At the r2SCAN meta-GGA level, ScBC(101) surface [Cmcm, orthorhombic] shows a surface energy of 1.35 J/m2.

According to DFT-LDA, Hf2CuGe4(150) surface [Cmcm, orthorhombic] has a surface energy of 1.81 J/m2.

According to r2SCAN meta-GGA, the (021) face of pentalithium aluminate (Li5AlO4) [Pmmn, orthorhombic] has a surface energy of 1.11 J/m2.

At the r2SCAN meta-GGA level, the (010) face of lithium ditungstate (Li2W2O7) [P-1, triclinic] shows a surface energy of 0.40 J/m2.

At the r2SCAN+rVV10 level, BeCdGe2As4(100) surface [I-4, tetragonal] shows a surface energy of 0.75 J/m2.

According to r2SCAN meta-GGA, beta-LiErO2(10-1) surface has a surface energy of 0.89 J/m2.

According to r2SCAN meta-GGA, MnAl2Si(101) surface [P4_2/mnm, tetragonal] (ISPIN = 1) (remark: may be polar) has a surface energy of 1.89 J/m2.

According to r2SCAN meta-GGA, CeCu2Zn3(11-21) surface [P6/mmm, hexagonal] has a surface energy of 1.34 J/m2.

At the r2SCAN meta-GGA level, Zr2Ni(110) surface [I4/mmm, tetragonal] shows a surface energy of 1.72 J/m2.

According to r2SCAN meta-GGA, ZrTiCo(012) surface [Pnma, orthorhombic] (ISPIN = 1) has a surface energy of 2.15 J/m2.

According to r2SCAN meta-GGA, PdAg5(010) surface [Cmmm, orthorhombic] has a surface energy of 1.01 J/m2.

According to r2SCAN meta-GGA, CdZn2Te3(22-1) surface [Cc, monoclinic] has a surface energy of 0.40 J/m2.